Formula & System & Method & Remark & Result \\
\hline
Al at the Σ7 twist grain boundary on the (111) plane of fcc Cu & substitutional at the most open Cu site, one solute per 1.16 nm² & r²SCAN & this method missed its lab check & segregation energy from a substitutional site in bulk Cu (negative if bound) -0.01 eV \\
Co at the coincidence interface of Cu(111) with N-terminated wurtzite AlN(000-1) & most stable interstitial site, one solute atom per 0.72 nm², matched at 13:9 surface cells, rotated by 13.9°, AlN strained by -2.2% and -2.2% & r²SCAN & not checked against measurements; an idealized interface, with no sites tried inside the AlN & segregation energy from a substitutional site in bulk Cu (negative if bound) -0.13 eV \\
Co at the Cu(111)/bilayer graphene coincidence interface & solute density one per 0.66 nm², 12:13 coincidence cell, 16.1° rotation, graphene strained by -1.5% and -1.5% & rev-vdW-DF2 & not checked against measurements; an idealized interface, with no sites tried inside the graphene & segregation energy from a substitutional site in bulk Cu (negative if bound) (most stable site) 0.05 eV \\
Al at the Cu(111)/TiN(111) coincidence interface with N-terminated TiN & 0.66 nm² of interface per solute atom, surface cell ratio 4:3, relative rotation 30°, residual TiN strain -2.4% / -2.4% & RPBE & not checked against measurements; an idealized interface, with no sites tried inside the TiN & segregation energy from a substitutional site in bulk Cu (negative if bound) (most stable site) -0.49 eV \\
Ta at the Cu(111)/β-Si3N4(0001) coincidence interface & Cu-site substitutional solute 0.2 Å off the interface plane, 1 solute per 0.50 nm², 9:1 surface-cell ratio, 0° in-plane rotation, Si3N4 under -0.3% and -0.3% strain & r²SCAN & not checked against measurements; an idealized interface, with no sites tried inside the Si3N4 & segregation energy from a substitutional site in bulk Cu (negative if bound) -0.46 eV \\
Mg-segregated Cu(111)/Ru(0001) coincidence interface & 1 solute per 0.72 nm², 13:12 surface unit cell match, twist angle 16.1°, Ru strain -2.7% and -2.7% & RPBE & not checked against measurements; an idealized interface, with no sites tried inside the Ru & segregation energy from a substitutional site in bulk Cu (negative if bound) (most stable site) -0.22 eV \\
Ag at the Cu(111)/TaN(0001) coincidence interface with N-terminated WC-type TaN & 0.66 nm² of interface per solute atom, surface cell ratio 4:3, relative rotation 30°, residual TaN strain -0.6% / -0.6% & RPBE & not checked against measurements; an idealized interface, with no sites tried inside the TaN & segregation energy from a substitutional site in bulk Cu (negative if bound) (most stable site) -0.09 eV \\
Hf at the coincidence interface of Cu(111) with bcc Ta(110) & substituting on the most open Cu site, one solute atom per 0.78 nm², matched at 14:10 surface cells, rotated by 10.2°, Ta strained by 3.1% and -2.7% & r²SCAN & not checked against measurements; an idealized interface, with no sites tried inside the Ta & segregation energy from a substitutional site in bulk Cu (negative if bound) -0.28 eV \\